{"compound": "polar orthorhombic (Pca21) HfO2 with Ba on 3.12% of the cation sites and compensating vacancies on 1.56% of the O sites", "system": "(001) film at +1% biaxial strain, one quasi-random Hf31BaO63 cell, uniform polarization reversal with the polar and spacer layers swapping roles", "method": "HSE06 on r2SCAN+rVV10 geometries", "calculated band gap (at the transition state) [eV]": 5.37}
{"compound": "Hf₀.₅Zr₀.₅O₂:Er (Pca2₁, 18.8% cation-site substitution, 4.69% of O sites vacant for charge balance)", "system": "unstressed, disorder represented by a single Hf₁₃Zr₁₃Er₆O₆₁ quasirandom cell", "method": "HSE", "remark": "not checked against measurements; the polar phase is strongly distorted; a more distorted form of the stress-free polar phase is lower", "Hill bulk modulus [GPa]": 197, "Hill shear modulus [GPa]": 88}
{"compound": "TiN(111), with a full layer of O in the places of the next N, and H on one O in three", "system": "butylphosphonic acid adsorbed, 0.93 nm² cell, gas at 10 Pa", "method": "transition-state theory on rev-vdW-DF2//r2SCAN+rVV10", "remark": "not checked against measurements", "log10 of the equilibrium fractional coverage by the intact molecule, ignoring reactions (250 °C)": -1.1}
{"compound": "electron-attachment-induced cleavage of vapor-phase CHCl₂Br into neutral CHClBr and the atomic chlorine anion", "method": "r2SCAN-D4//ωB97X-D3(BJ)", "remark": "not checked against measurements", "thermochemical threshold energy at 0 K [eV]": -0.57}
{"compound": "W at the symmetric Σ9 (221)[1-10] tilt GB in Cu (fcc)", "system": "solute coverage 1.3 atoms/nm²", "method": "GGA-PBEsol", "remark": "the same calculation in r2SCAN missed its lab check", "segregation energy from its most stable site in bulk Cu (negative if bound) (most stable site) [eV]": -0.19}
{"compound": "gas-phase dissociative ionization e⁻ + SiHMe → SiMe⁺ + H + 2 e⁻", "method": "CCSD(T)//ωB97X-D3(BJ)", "remark": "not checked against measurements", "thermochemical threshold energy at 0 K [eV]": 10.24}
{"compound": "Ni substituting for Al at the metastable form of the coincidence interface of NiAl(110) with N-terminated wurtzite AlN(000-1)", "system": "antisite areal density 1/0.93 nm⁻², 8:11 coincidence-site supercell, twisted by 12.4°, with 3.7% and -2.7% strain on AlN", "method": "r²SCAN", "remark": "not checked against measurements; an idealized interface, with no sites tried inside the AlN; the clean interface may be only metastable; the conductor would break within itself first; the fracture surfaces are metastable", "free-surface segregation energy from a substitutional site in bulk NiAl (negative if bound) (antisite atom on the NiAl fracture surface) [eV]": -0.32}
{"compound": "a-SiO₂ on a-InGaZnO₄", "system": "O vacancy (charge 0; 1.3 Å into the amorphous InGaZnO4 from the interface; nearest its centre are Ga at 1.5 Å, In at 1.6 Å and O at 2.7 Å) in a stack", "method": "PBEsol on HSE06 geometries", "remark": "atoms' shifts narrowly missed their lab check; one small model of the interface; includes a wider rearrangement of the stack", "initial-state O 1s binding-energy shift caused by the defect (one atom 3.3 Å from the defect's centre) [eV]": -0.41, "initial-state O 1s binding-energy shift caused by the defect (one atom 3.4 Å from the defect's centre, the lower in value of 2 sorts there) [eV]": -0.14, "initial-state O 1s binding-energy shift caused by the defect (one atom 3.4 Å from the defect's centre, the higher in value of 2 sorts there) [eV]": 0.03, "initial-state Si 2p binding-energy shift caused by the defect (one atom 3.4 Å from the defect's centre) [eV]": -0.09, "initial-state O 1s binding-energy shift caused by the defect (one atom 3.5 Å from the defect's centre) [eV]": -0.85}
{"compound": "amorphous ternary oxide containing indium and zinc in a mole ratio of 1 to 3", "system": "O atom (bonded to 2 In and 2 Zn; 2.47 Å from the defect) at an O vacancy holding two H (charge 0; as two H on metals; the missing O was bonded to 3 In and 1 Zn; nearest metals In at 2.1 Å, Zn at 2.1 Å, In at 2.2 Å, In at 2.6 Å and Zn at 2.9 Å)", "method": "HSE06 on r2SCAN geometries", "remark": "such values missed their lab check; a learned potential made the glass", "quadrupole coupling C_Q of ¹⁷O [MHz]": 2.99}
{"compound": "LuNiB₄", "space_group": "Pbam", "system": "r2SCAN-relaxed structure, c < a < b", "method": "GGA-PBEsol", "ballistic conductance per area (across the (001) plane) [×10¹⁵ S/m²]": 0.579, "ballistic conductance per area (across the (100) plane) [×10¹⁵ S/m²]": 0.423, "ballistic conductance per area (across the (010) plane) [×10¹⁵ S/m²]": 0.303, "ballistic conductance per area (across the (110) plane) [×10¹⁵ S/m²]": 0.393, "ballistic conductance per area (across the (101) plane) [×10¹⁵ S/m²]": 0.550, "ballistic conductance per area (across the (011) plane) [×10¹⁵ S/m²]": 0.567}
{"compound": "zinc-blende AlAs", "space_group": "F-43m", "system": "Sr on Al's site, with the pure elements as reservoirs", "method": "r2SCAN with HSE06 band edges", "remark": "not converged with the cell's size; not checked against measurements", "formation energy with Fermi level in mid gap [eV]": 1.31, "most stable charge with Fermi level in mid gap [e]": -1}
{"compound": "reaction TiI4* + Si* → TiI3* + SiI* on Si-terminated TiSi(210) (axes b < c < a)", "method": "rev-vdW-DF2", "remark": "this method missed its lab check", "activation barrier from the separately adsorbed reactants [eV]": 0.21}
{"compound": "AlH2(acac) adsorbed on Ir(111)", "system": "acac: acetylacetonate", "method": "rev-vdW-DF2", "remark": "this method missed its lab check on binding energies; a bond is so stretched that an adsorbate may be little more than its pieces", "harmonic free energy of adsorption at 10 Pa (200 °C) [eV]": -2.41, "harmonic free energy of adsorption at 10 Pa (300 °C) [eV]": -2.13, "harmonic free energy of adsorption at 10 Pa (400 °C) [eV]": -1.86}
{"compound": "alpha-Al₂O₃", "system": "complex formed by Cl at the O position and N at the O position, charge 0, atom: Al with 4 O at 1.78 to 2.10 Å, 1 N at 1.90 Å and 1 Cl at 2.28 Å, 1.9 Å from the defect", "method": "HSE06 ΔSCF on r2SCAN geometries", "remark": "such values missed their lab check, which had only other elements", "core-level Al 2p binding-energy shift (relative to the perfect crystal) [eV]": -0.47}
{"compound": "the gas-phase reaction AlH2Br → AlHBr + H", "method": "ωB97M-V//PBE0-D3(BJ)", "remark": "not checked against measurements", "reaction enthalpy at 298 K [kJ/mol]": 353.1}
{"compound": "missing oxygen atom in amorphous In-Ga oxide with an In-to-Ga atomic ratio of 1:5", "method": "r²SCAN", "remark": "a learned potential made the glass; not checked against measurements; the RPA puts such levels lower in energy", "standard deviation over sites of the transition level (+2/0) [eV]": 0.38, "standard deviation over sites of the transition level (+2/0, after any downhill hop at each charge) [eV]": 0.28, "standard deviation over sites of the transition level (+2/0, with both charges kept at one site) [eV]": 0.42}